| crystal | space group | method | remark | E_form [eV/atom] |
|---|---|---|---|---|
| Mg3Al2SnO8 | Cm | AM05 | doubtful: it includes the strain energy of another functional's geometry | -2.54 |